DFT results

Formula	Symmetry	Case	Method	Calculated lowest direct bandgap [eV]
hexagonal BaBr2	P-62m	(10-10) surface, 7.3 Å film	HSE06	5.794